Relaxed structures from a DFT study of CH on Se's site in free-standing monolayer GaSe

They can include metastable forms and reference structures, such as a clean host or a free molecule. Learned potentials proposed many of the starting structures, and made any amorphous part.

A slab (CGa128HSe127, charge +1), relaxed in r2SCAN+rVV10:
257
Lattice="30.0046 0 0 -15.0023 25.9848 0 0 0 21" pbc="T T F"
Se 0.119 2.097 7.743
Se 26.141 2.092 7.828
Se 3.758 2.167 7.834
Se 22.486 2.163 7.845
Se 1.914 5.417 7.801
Se 5.646 5.415 7.846
Se 24.343 5.434 7.8
Se -1.869 5.548 7.826
Se -3.757 8.678 7.844
Se 0.016 8.683 7.827
Se 15.01 21.636 7.846
Se -13.125 24.895 7.834
Se -9.371 24.899 7.837
Se 9.365 24.878 7.828
Se 13.143 24.867 7.801
Se 7.508 2.164 7.853
Se 11.254 2.165 7.87
Se 15 2.165 7.874
Se 18.743 2.164 7.862
Se 9.385 5.413 7.867
Se 13.127 5.413 7.876
Se 16.869 5.414 7.872
Se 20.609 5.417 7.857
Se 3.767 8.669 7.855
Se 7.512 8.664 7.867
Se 11.255 8.662 7.878
Se 14.999 8.663 7.88
Se 18.744 8.667 7.871
Se 22.491 8.676 7.857
Se -5.63 11.919 7.862
Se -1.873 11.914 7.855
Se 1.885 11.921 7.856
Se 5.633 11.914 7.871
Se 9.381 11.91 7.88
Se 13.128 11.909 7.882
Se 16.875 11.912 7.88
Se 20.623 11.917 7.872
Se -7.502 15.16 7.874
Se -3.749 15.16 7.868
Se 0.003 15.16 7.868
Se 3.756 15.16 7.871
Se 7.505 15.155 7.879
Se 11.254 15.153 7.88
Se 15.004 15.154 7.879
Se 18.753 15.158 7.876
Se -9.375 18.404 7.87
Se -5.623 18.404 7.87
Se -1.872 18.405 7.871
Se 1.878 18.405 7.872
Se 5.627 18.4 7.871
Se 9.38 18.396 7.871
Se 13.13 18.395 7.867
Se 16.882 18.399 7.867
Se -11.247 21.649 7.853
Se 3.75 21.65 7.868
Se 7.496 21.639 7.856
Se 11.254 21.637 7.855
Se -7.496 21.65 7.859
Se -3.746 21.651 7.868
Se 0.002 21.652 7.871
Se -5.62 24.9 7.859
Se -1.872 24.9 7.87
Se 1.875 24.9 7.868
Se 5.623 24.898 7.856
Ga -1.856 3.237 8.124
Ga 11.252 -0.002 9.028
Ga 15 -0.002 9.033
Ga 5.638 3.247 9.008
Ga 9.378 3.247 9.026
Ga 13.123 3.248 9.037
Ga 16.867 3.25 9.033
Ga 1.948 3.295 9.042
Ga 20.602 3.252 9.017
Ga 24.3 3.31 8.995
Ga 0.124 6.547 8.997
Ga 3.786 6.503 9.005
Ga 7.515 6.499 9.024
Ga 11.253 6.497 9.037
Ga 14.994 6.499 9.04
Ga 18.732 6.505 9.029
Ga 22.464 6.519 9.007
Ga 26.161 6.534 8.994
Ga 5.643 9.75 9.028
Ga 9.383 9.746 9.037
Ga 13.126 9.746 9.044
Ga 16.868 9.75 9.04
Ga -1.863 9.755 9.005
Ga 1.9 9.764 9.01
Ga 20.61 9.758 9.029
Ga 24.363 9.765 9.017
Ga -7.508 13 9.033
Ga -3.749 12.999 9.024
Ga 0.008 12.998 9.021
Ga 3.761 12.999 9.03
Ga 7.508 12.992 9.04
Ga 11.254 12.991 9.044
Ga 15 12.993 9.044
Ga 18.746 12.998 9.04
Ga -9.378 16.244 9.037
Ga -5.625 16.243 9.033
Ga -1.872 16.243 9.031
Ga 1.88 16.241 9.033
Ga 5.631 16.238 9.038
Ga 9.38 16.234 9.04
Ga 13.129 16.234 9.04
Ga 16.878 16.239 9.037
Ga -11.25 19.488 9.026
Ga -7.499 19.489 9.028
Ga -3.749 19.489 9.031
Ga 0.002 19.488 9.033
Ga 3.753 19.484 9.033
Ga 7.504 19.474 9.03
Ga 11.256 19.471 9.028
Ga 15.007 19.475 9.024
Ga -13.12 22.727 9.008
Ga -9.371 22.738 9.012
Ga -5.623 22.735 9.023
Ga -1.874 22.735 9.031
Ga 1.875 22.733 9.031
Ga 5.625 22.727 9.022
Ga 9.371 22.705 9.01
Ga 13.139 22.703 9.005
Ga 11.27 25.852 8.998
Ga 14.998 25.898 9.042
Ga -11.24 25.978 9.001
Ga -7.5 25.98 9.012
Ga 3.745 25.98 9.024
Ga 7.497 25.968 9.006
Ga 3.751 -0.001 11.432
Ga 5.59 3.241 11.439
Ga 20.623 3.25 11.45
Ga 24.353 3.303 11.42
Ga 0.099 6.514 11.423
Ga 3.751 6.46 11.44
Ga 22.476 6.512 11.444
Ga 26.193 6.491 11.419
Ga -5.63 9.748 11.45
Ga -1.86 9.743 11.435
Ga 1.893 9.749 11.443
Ga -9.377 22.743 11.444
Ga 9.381 22.718 11.444
Ga -13.139 22.772 11.439
Ga 13.159 22.755 11.441
Ga 11.285 25.89 11.423
Ga -7.507 25.982 11.444
Ga 7.51 25.973 11.435
Ga 11.25 -0.001 11.46
Ga 15.002 -0.001 11.465
Ga 0.016 0.236 11.455
Ga 1.679 3.117 11.456
Ga 9.363 3.245 11.458
Ga 13.121 3.247 11.469
Ga 16.873 3.249 11.466
Ga 7.503 6.492 11.456
Ga 11.249 6.494 11.469
Ga 14.995 6.497 11.472
Ga 18.737 6.503 11.461
Ga 5.631 9.735 11.46
Ga 9.378 9.743 11.469
Ga 13.125 9.745 11.476
Ga 16.87 9.749 11.472
Ga 20.615 9.755 11.461
Ga -7.504 12.996 11.466
Ga -3.748 12.993 11.455
Ga 0.007 12.991 11.454
Ga 3.758 12.994 11.462
Ga 7.505 12.989 11.472
Ga 11.253 12.992 11.476
Ga 15.001 12.994 11.476
Ga 18.748 12.998 11.472
Ga -9.379 16.247 11.469
Ga -5.625 16.242 11.465
Ga -1.873 16.24 11.463
Ga 1.88 16.238 11.465
Ga 5.631 16.238 11.469
Ga 9.381 16.239 11.472
Ga 13.129 16.24 11.472
Ga 16.878 16.244 11.469
Ga -11.255 19.502 11.458
Ga -7.501 19.491 11.459
Ga -3.75 19.489 11.463
Ga 0.002 19.487 11.465
Ga 3.755 19.485 11.465
Ga 7.507 19.479 11.462
Ga 11.262 19.489 11.46
Ga 15.007 19.489 11.456
Ga -5.627 22.737 11.455
Ga -1.875 22.736 11.463
Ga 1.877 22.735 11.463
Ga 5.631 22.731 11.454
Ga 3.751 25.982 11.455
Ga -1.58 3.077 12.135
C 0.092 2.112 12.168
Se 26.272 2.136 12.497
Se -1.841 5.412 12.495
Se 3.685 2.167 12.562
Se 7.471 2.163 12.601
Se 11.24 2.163 12.621
Se 15.004 2.164 12.627
Se 18.765 2.164 12.617
Se 22.535 2.166 12.588
Se 1.866 5.343 12.58
Se 5.619 5.401 12.606
Se 9.369 5.408 12.623
Se 13.124 5.411 12.632
Se 16.878 5.412 12.628
Se 20.628 5.413 12.611
Se 24.367 5.42 12.62
Se -3.735 8.633 12.587
Se 3.742 8.632 12.598
Se 0.008 8.652 12.597
Se 7.498 8.653 12.624
Se 11.25 8.658 12.632
Se 15.002 8.66 12.635
Se 18.754 8.661 12.627
Se 22.504 8.662 12.61
Se -5.619 11.899 12.617
Se -1.872 11.893 12.606
Se 1.879 11.901 12.614
Se 5.622 11.899 12.624
Se 9.377 11.906 12.635
Se 13.128 11.909 12.637
Se 16.879 11.911 12.635
Se 20.629 11.91 12.628
Se 0.002 15.149 12.62
Se -7.5 15.157 12.627
Se -3.748 15.15 12.622
Se 3.753 15.153 12.627
Se 7.504 15.156 12.632
Se 11.255 15.159 12.635
Se 15.005 15.162 12.634
Se 18.754 15.162 12.632
Se -9.381 18.417 12.621
Se -5.626 18.406 12.624
Se -1.874 18.403 12.624
Se 1.879 18.404 12.625
Se 5.631 18.406 12.627
Se 9.386 18.413 12.626
Se 13.133 18.413 12.624
Se 16.879 18.415 12.622
Se -11.265 21.681 12.601
Se -7.507 21.659 12.613
Se -3.753 21.655 12.621
Se 0.003 21.654 12.624
Se 3.759 21.657 12.62
Se 7.51 21.655 12.614
Se 11.273 21.676 12.599
Se 15.01 21.666 12.606
Se -9.385 24.907 12.603
Se -5.633 24.904 12.613
Se -1.876 24.903 12.624
Se 1.883 24.903 12.622
Se 5.642 24.907 12.607
Se 9.389 24.9 12.597
Se 13.184 24.946 12.58
Se -13.161 24.958 12.562
H 0.251 2.019 13.257

A slab (CGa72HSe71, net moment 1 μB), relaxed in rev-vdW-DF2:
145
Lattice="22.7553 0 0 -11.3777 19.7067 0 0 0 21" pbc="T T F"
Se -0.014 2.182 7.836
Se 7.593 2.187 7.812
Se 11.378 2.191 7.825
Se 15.168 2.189 7.817
Se 18.954 2.187 7.795
Se -1.909 5.474 7.807
Se 5.698 5.479 7.81
Se 9.484 5.474 7.825
Se 13.273 5.474 7.827
Se 17.061 5.473 7.808
Se -3.797 8.76 7.816
Se -0.004 8.774 7.795
Se 3.794 8.767 7.812
Se 7.586 8.761 7.825
Se 11.377 8.758 7.83
Se 15.168 8.758 7.827
Se -5.693 12.041 7.826
Se -1.9 12.044 7.817
Se 1.895 12.044 7.817
Se 5.69 12.043 7.825
Se 9.481 12.043 7.827
Se 13.272 12.042 7.827
Se -7.587 15.323 7.816
Se -3.793 15.324 7.818
Se -0.002 15.326 7.819
Se 3.79 15.325 7.817
Se 7.584 15.326 7.817
Se 11.374 15.323 7.808
Se -9.488 18.601 7.807
Se -5.678 18.601 7.795
Se -1.896 18.61 7.817
Se 1.893 18.611 7.817
Se 5.681 18.607 7.799
Se 9.474 18.605 7.794
Se 3.803 2.182 7.851
Se 1.894 5.487 7.851
Ga 1.888 3.279 8.988
Ga 5.708 3.291 8.987
Ga 9.483 3.283 9.002
Ga 13.279 3.282 9.003
Ga 17.073 3.281 8.988
Ga 20.825 3.289 9.024
Ga -0.031 6.592 8.98
Ga 3.808 6.582 8.987
Ga 7.591 6.572 9.001
Ga 11.38 6.568 9.006
Ga 15.175 6.565 9.001
Ga 18.956 6.566 8.99
Ga -5.689 9.851 9.004
Ga -1.901 9.854 8.992
Ga 1.89 9.854 8.991
Ga 5.688 9.856 9.002
Ga 9.482 9.856 9.006
Ga 13.275 9.854 9.007
Ga -7.587 13.139 9.004
Ga -3.795 13.136 8.999
Ga -0.003 13.137 8.996
Ga 3.791 13.139 8.998
Ga 7.585 13.143 9.003
Ga 11.376 13.144 9.001
Ga -5.691 16.419 8.992
Ga -1.899 16.421 8.996
Ga 1.896 16.422 8.996
Ga 5.688 16.426 8.991
Ga 9.481 16.43 8.988
Ga 13.268 16.419 8.99
Ga -7.581 19.668 8.98
Ga -3.795 19.701 8.991
Ga 0 19.705 8.998
Ga 3.796 19.704 8.991
Ga 7.58 19.704 8.978
Ga 11.364 19.675 9.024
Ga 15.179 -0.001 11.449
Ga 18.966 0.002 11.439
Ga 5.669 3.291 11.444
Ga 17.114 3.279 11.446
Ga 3.788 6.549 11.444
Ga 18.979 6.53 11.447
Ga -0.03 6.579 11.44
Ga 1.889 9.848 11.45
Ga 5.693 16.43 11.449
Ga 9.5 16.467 11.446
Ga 13.249 16.456 11.447
Ga -7.592 19.676 11.44
Ga -3.801 19.703 11.45
Ga 11.378 -0.001 11.455
Ga -0.016 0.273 11.482
Ga -1.668 3.134 11.483
Ga 1.631 3.131 11.49
Ga 9.473 3.282 11.461
Ga 13.288 3.28 11.461
Ga 7.585 6.569 11.459
Ga 11.38 6.566 11.464
Ga 15.181 6.561 11.46
Ga -5.682 9.843 11.462
Ga -1.899 9.847 11.451
Ga 5.682 9.848 11.461
Ga 9.48 9.857 11.464
Ga 13.276 9.855 11.465
Ga -7.591 13.149 11.462
Ga -3.796 13.136 11.457
Ga -0.003 13.135 11.454
Ga 3.791 13.139 11.455
Ga 7.589 13.153 11.461
Ga 11.377 13.152 11.46
Ga -5.696 16.423 11.451
Ga -1.901 16.422 11.454
Ga 1.898 16.423 11.454
C -0.017 2.179 12.099
Se 3.721 2.189 12.524
Se 1.86 5.413 12.524
Se 7.562 2.187 12.629
Se 11.378 2.188 12.633
Se 15.198 2.189 12.624
Se 19.026 2.187 12.592
Se -1.872 5.409 12.581
Se 5.681 5.47 12.632
Se 9.478 5.471 12.64
Se 13.279 5.471 12.638
Se 17.078 5.463 12.635
Se -3.781 8.733 12.627
Se 3.778 8.74 12.629
Se -0.003 8.757 12.633
Se 7.581 8.757 12.64
Se 11.377 8.758 12.641
Se 15.174 8.753 12.639
Se -5.691 12.042 12.634
Se -1.899 12.038 12.631
Se 1.895 12.037 12.63
Se 5.688 12.044 12.633
Se 9.481 12.049 12.638
Se 13.271 12.049 12.639
Se -7.602 15.35 12.627
Se -3.799 15.328 12.631
Se -0.002 15.327 12.63
Se 3.796 15.329 12.63
Se 11.373 15.343 12.635
Se 7.598 15.352 12.624
Se -5.692 18.61 12.633
Se -1.902 18.614 12.63
Se 1.899 18.614 12.63
Se 5.694 18.615 12.628
Se -9.526 18.666 12.581
Se 9.511 18.669 12.592
H 0.005 2.192 13.206

A slab (CGa128HSe127, net moment 1 μB), relaxed in r2SCAN+rVV10:
257
Lattice="30.0046 0 0 -15.0023 25.9848 0 0 0 21" pbc="T T F"
Se 7.513 2.162 7.849
Se 26.243 2.162 7.827
Se -1.89 5.415 7.838
Se 5.638 5.42 7.845
Se 24.371 5.414 7.846
Se -0.005 8.68 7.832
Se 3.753 8.674 7.849
Se 14.999 21.647 7.846
Se -13.133 24.889 7.836
Se -9.363 24.889 7.832
Se 9.367 24.897 7.837
Se 13.119 24.894 7.824
Se -0.015 2.157 7.867
Se 3.764 2.156 7.896
Se 11.256 2.166 7.867
Se 15.003 2.166 7.871
Se 18.751 2.166 7.867
Se 22.499 2.165 7.854
Se 1.873 5.43 7.896
Se 9.383 5.414 7.865
Se 13.13 5.415 7.874
Se 16.877 5.414 7.874
Se 20.625 5.414 7.867
Se -3.756 8.665 7.856
Se 7.505 8.667 7.866
Se 11.255 8.663 7.875
Se 15.003 8.662 7.878
Se 18.752 8.662 7.876
Se 22.5 8.662 7.868
Se -5.631 11.91 7.869
Se -1.88 11.916 7.859
Se 1.875 11.915 7.86
Se 5.628 11.913 7.867
Se 9.379 11.912 7.874
Se 13.128 11.91 7.878
Se 16.877 11.909 7.879
Se 20.626 11.909 7.875
Se -7.504 15.156 7.873
Se -3.754 15.159 7.867
Se -0.002 15.16 7.864
Se 3.75 15.159 7.865
Se 7.502 15.158 7.871
Se 11.252 15.157 7.874
Se 15.002 15.156 7.875
Se 18.751 15.156 7.875
Se -9.377 18.403 7.868
Se -5.626 18.403 7.867
Se -1.877 18.405 7.866
Se 1.874 18.405 7.866
Se 5.624 18.404 7.865
Se 9.376 18.404 7.867
Se 13.126 18.403 7.867
Se 16.876 18.403 7.868
Se -11.252 21.648 7.856
Se -7.498 21.647 7.859
Se -3.75 21.652 7.864
Se -0.001 21.653 7.866
Se 3.748 21.652 7.863
Se 7.497 21.65 7.857
Se 11.249 21.65 7.855
Se -5.622 24.899 7.859
Se -1.874 24.901 7.865
Se 1.873 24.902 7.865
Se 5.62 24.9 7.857
Ga 11.254 -0.002 9.024
Ga 15.003 -0.001 9.028
Ga 18.753 -0.001 9.023
Ga 1.863 3.241 8.982
Ga 9.38 3.247 9.023
Ga 13.13 3.248 9.032
Ga 16.88 3.247 9.032
Ga 20.632 3.246 9.024
Ga 24.383 3.244 9.006
Ga 5.652 3.258 9.005
Ga 28.091 3.255 9.031
Ga -0.04 6.524 8.997
Ga 3.773 6.514 9.005
Ga 7.51 6.501 9.02
Ga 11.256 6.497 9.032
Ga 15.005 6.496 9.036
Ga 18.755 6.495 9.033
Ga 22.506 6.492 9.022
Ga 26.245 6.493 9.008
Ga -5.627 9.743 9.026
Ga -1.881 9.749 9.012
Ga 1.868 9.747 9.011
Ga 5.627 9.749 9.023
Ga 9.38 9.747 9.032
Ga 13.129 9.746 9.038
Ga 16.879 9.744 9.039
Ga 20.629 9.743 9.035
Ga -7.503 12.991 9.034
Ga -3.756 12.993 9.025
Ga -0.004 12.994 9.021
Ga 3.75 12.995 9.024
Ga 7.503 12.995 9.032
Ga 11.253 12.995 9.036
Ga 15.003 12.994 9.039
Ga 18.753 12.992 9.038
Ga -9.378 16.24 9.034
Ga -5.628 16.239 9.03
Ga -1.878 16.24 9.026
Ga 1.874 16.241 9.026
Ga 5.625 16.242 9.028
Ga 9.377 16.243 9.032
Ga 13.127 16.243 9.033
Ga 16.877 16.242 9.032
Ga -11.254 19.488 9.026
Ga -7.501 19.485 9.026
Ga -3.752 19.487 9.026
Ga -0.001 19.488 9.026
Ga 3.75 19.488 9.025
Ga 7.5 19.49 9.023
Ga 11.251 19.493 9.024
Ga 15 19.493 9.022
Ga -9.376 22.73 9.012
Ga -5.626 22.733 9.021
Ga -1.876 22.735 9.026
Ga 1.875 22.736 9.025
Ga 5.625 22.736 9.02
Ga 9.374 22.74 9.01
Ga 13.126 22.744 9.005
Ga 16.871 22.732 9.008
Ga -11.248 25.936 8.997
Ga 14.988 25.947 9.03
Ga -7.502 25.977 9.011
Ga 7.502 25.982 9.011
Ga 11.246 25.981 8.995
Ga 22.513 0 11.442
Ga 26.26 0.002 11.429
Ga 24.428 3.24 11.437
Ga 5.61 3.257 11.434
Ga -0.038 6.508 11.429
Ga 3.751 6.478 11.434
Ga 26.273 6.455 11.439
Ga -1.878 9.739 11.445
Ga 1.867 9.738 11.443
Ga -9.383 22.737 11.445
Ga 9.381 22.745 11.442
Ga 13.145 22.785 11.437
Ga 16.851 22.774 11.439
Ga -11.261 25.946 11.429
Ga -7.511 25.98 11.443
Ga 11.249 -0.001 11.455
Ga 15.003 -0.001 11.459
Ga 18.757 -0.001 11.455
Ga -0.019 0.264 11.459
Ga -1.657 3.1 11.46
Ga 1.61 3.095 11.478
Ga 9.365 3.245 11.455
Ga 13.125 3.247 11.463
Ga 16.884 3.246 11.463
Ga 20.648 3.244 11.455
Ga 7.501 6.496 11.452
Ga 11.252 6.495 11.464
Ga 15.005 6.495 11.468
Ga 18.759 6.493 11.465
Ga 22.516 6.486 11.454
Ga -5.617 9.73 11.458
Ga 5.617 9.736 11.456
Ga 9.376 9.745 11.464
Ga 13.128 9.745 11.47
Ga 16.881 9.744 11.47
Ga 20.634 9.741 11.467
Ga -7.499 12.988 11.465
Ga -3.754 12.989 11.457
Ga -0.003 12.989 11.453
Ga 3.748 12.991 11.455
Ga 7.499 12.992 11.463
Ga 11.252 12.996 11.468
Ga 15.003 12.995 11.47
Ga 18.754 12.993 11.469
Ga -9.379 16.244 11.465
Ga -5.628 16.24 11.461
Ga -1.877 16.239 11.458
Ga 1.874 16.239 11.457
Ga 5.625 16.242 11.459
Ga 9.378 16.247 11.463
Ga 13.127 16.248 11.465
Ga 16.876 16.247 11.464
Ga -11.26 19.504 11.457
Ga -7.504 19.489 11.458
Ga -3.753 19.488 11.458
Ga -0.001 19.488 11.458
Ga 3.751 19.489 11.457
Ga 7.503 19.493 11.455
Ga 11.258 19.508 11.456
Ga 15 19.504 11.454
Ga -5.631 22.736 11.453
Ga -1.877 22.736 11.457
Ga 1.876 22.737 11.457
Ga 5.63 22.739 11.451
C -0.023 2.153 12.078
Se 3.679 2.166 12.479
Se 1.84 5.352 12.479
Se 7.475 2.162 12.603
Se 11.241 2.164 12.616
Se 15.003 2.164 12.62
Se 18.765 2.164 12.616
Se 22.535 2.164 12.598
Se 26.318 2.162 12.564
Se -1.851 5.346 12.555
Se 5.618 5.409 12.605
Se 9.369 5.41 12.616
Se 13.125 5.412 12.625
Se 16.882 5.411 12.625
Se 20.639 5.408 12.617
Se 24.392 5.4 12.607
Se -3.737 8.633 12.601
Se 3.735 8.64 12.603
Se -0.003 8.658 12.607
Se 7.495 8.657 12.616
Se 11.248 8.66 12.625
Se 15.003 8.66 12.629
Se 18.757 8.658 12.627
Se 22.511 8.652 12.617
Se -5.621 11.899 12.618
Se -1.877 11.902 12.611
Se 1.873 11.901 12.608
Se 5.62 11.901 12.616
Se 9.374 11.909 12.625
Se 13.126 11.911 12.629
Se 16.878 11.91 12.63
Se 20.631 11.907 12.627
Se -7.502 15.157 12.623
Se -3.751 15.155 12.619
Se -0.001 15.153 12.615
Se 3.749 15.155 12.617
Se 7.5 15.159 12.62
Se 11.251 15.163 12.625
Se 15.001 15.163 12.626
Se 18.751 15.161 12.627
Se -9.383 18.416 12.619
Se -5.629 18.407 12.619
Se -1.877 18.405 12.618
Se 1.875 18.405 12.617
Se 5.627 18.408 12.617
Se 9.381 18.417 12.616
Se 13.128 18.417 12.617
Se 16.873 18.417 12.617
Se -11.27 21.68 12.6
Se -7.508 21.657 12.61
Se -3.755 21.655 12.615
Se -0.001 21.654 12.617
Se 3.753 21.656 12.614
Se 7.507 21.659 12.609
Se 11.267 21.682 12.598
Se 14.998 21.673 12.606
Se -9.381 24.902 12.607
Se -5.635 24.905 12.608
Se -1.879 24.902 12.617
Se 1.877 24.902 12.617
Se 5.633 24.905 12.609
Se 9.384 24.906 12.6
Se -13.174 24.957 12.556
Se 13.157 24.959 12.565
H 0.008 2.173 13.176

A slab (CGa72HSe71, charge -1), relaxed in rev-vdW-DF2:
145
Lattice="22.7553 0 0 -11.3777 19.7067 0 0 0 21" pbc="T T F"
Se 0 2.19 7.717
Se 3.783 2.192 7.807
Se 7.581 2.191 7.837
Se 11.378 2.191 7.842
Se 15.174 2.191 7.838
Se 18.973 2.191 7.809
Se -1.893 5.464 7.808
Se 1.893 5.464 7.809
Se 5.685 5.472 7.831
Se 9.48 5.474 7.844
Se 13.275 5.474 7.844
Se 17.071 5.472 7.831
Se -3.792 8.754 7.837
Se 0 8.761 7.82
Se 3.792 8.755 7.837
Se 7.584 8.758 7.844
Se 11.378 8.759 7.847
Se 15.172 8.758 7.844
Se -5.69 12.042 7.842
Se -1.897 12.044 7.834
Se 1.897 12.044 7.834
Se 5.69 12.042 7.842
Se 9.482 12.045 7.844
Se 13.274 12.045 7.844
Se -7.588 15.33 7.837
Se -3.792 15.327 7.834
Se 0 15.328 7.836
Se 3.792 15.327 7.834
Se 7.588 15.331 7.838
Se 11.378 15.333 7.831
Se -9.488 18.62 7.809
Se -5.687 18.611 7.82
Se -1.895 18.612 7.834
Se 1.895 18.612 7.834
Se 5.687 18.611 7.82
Se 9.488 18.62 7.808
Ga -0.001 0.05 9.023
Ga 3.779 0.009 8.993
Ga 11.378 -0.002 9.014
Ga 18.977 0.008 8.994
Ga -1.853 3.26 9.023
Ga 1.854 3.259 9.024
Ga 5.657 3.272 9.004
Ga 9.473 3.279 9.018
Ga 13.282 3.279 9.019
Ga 17.099 3.273 9.004
Ga -3.766 6.547 9.004
Ga 3.767 6.548 9.004
Ga 0 6.553 8.994
Ga 7.572 6.561 9.016
Ga 11.378 6.565 9.022
Ga 15.184 6.561 9.017
Ga -5.68 9.849 9.018
Ga -1.89 9.847 9.007
Ga 1.89 9.846 9.007
Ga 5.68 9.849 9.018
Ga 9.478 9.855 9.022
Ga 13.277 9.855 9.022
Ga -7.584 13.148 9.018
Ga -3.791 13.139 9.014
Ga 0 13.136 9.012
Ga 3.791 13.139 9.014
Ga 7.584 13.148 9.018
Ga 11.378 13.154 9.017
Ga -5.692 16.431 9.007
Ga -1.898 16.423 9.012
Ga 1.898 16.424 9.012
Ga 5.691 16.432 9.008
Ga -9.487 16.455 9.004
Ga 9.487 16.456 9.004
Ga -3.802 19.704 9.007
Ga 3.802 19.705 9.008
Ga 3.769 0.015 11.455
Ga 7.571 0 11.465
Ga 11.378 -0.001 11.472
Ga 15.185 0 11.466
Ga 18.987 0.014 11.455
Ga -0.001 0.31 11.483
Ga -1.628 3.13 11.483
Ga 1.628 3.129 11.483
Ga 5.619 3.271 11.462
Ga 9.464 3.278 11.476
Ga 13.291 3.278 11.476
Ga 17.136 3.271 11.462
Ga -3.746 6.516 11.462
Ga 0 6.542 11.455
Ga 3.746 6.516 11.462
Ga 7.566 6.558 11.474
Ga 11.378 6.563 11.48
Ga 15.19 6.558 11.474
Ga -5.674 9.842 11.476
Ga -1.889 9.841 11.465
Ga 1.889 9.841 11.465
Ga 5.674 9.842 11.476
Ga 9.477 9.856 11.48
Ga 13.279 9.856 11.48
Ga -3.792 13.139 11.472
Ga 0 13.134 11.47
Ga 3.792 13.138 11.471
Ga -7.588 13.156 11.476
Ga 7.588 13.156 11.476
Ga 11.378 13.161 11.474
Ga -5.696 16.435 11.465
Ga -1.9 16.424 11.47
Ga 1.9 16.424 11.47
Ga 5.696 16.435 11.466
Ga -9.504 16.489 11.462
Ga 9.504 16.489 11.463
C 0 2.19 12.178
Se 3.713 2.194 12.612
Se 7.553 2.191 12.636
Se 11.378 2.189 12.648
Se 15.203 2.191 12.636
Se 19.043 2.193 12.611
Se -1.859 5.403 12.611
Se 1.859 5.403 12.611
Se 5.669 5.463 12.643
Se 17.087 5.463 12.644
Se -3.777 8.73 12.636
Se 0 8.745 12.639
Se 3.777 8.73 12.636
Se -5.688 12.043 12.648
Se -1.896 12.037 12.645
Se 1.896 12.037 12.645
Se 5.688 12.043 12.648
Se -3.797 15.33 12.645
Se 0 15.328 12.645
Se 3.798 15.33 12.645
Se -7.602 15.355 12.637
Se 7.602 15.355 12.636
Se 11.378 15.351 12.644
Se -5.701 18.619 12.638
Se -1.901 18.615 12.645
Se 1.901 18.615 12.645
Se 5.701 18.619 12.639
Se -9.525 18.68 12.61
Se 9.525 18.68 12.612
Se 9.474 5.471 12.652
Se 13.282 5.471 12.652
Se 7.579 8.754 12.651
Se 11.378 8.759 12.654
Se 15.177 8.754 12.652
Se 9.482 12.051 12.652
Se 13.273 12.051 12.652
H -0.001 2.189 13.283
